Calculated properties

The neutral point defect Va_Cu in Cu₂MnSiSe₄ (I4̄2m) (32-atom supercell, elemental reference states) was studied in r2SCAN+rVV10, where its E_form equals 0.29 eV.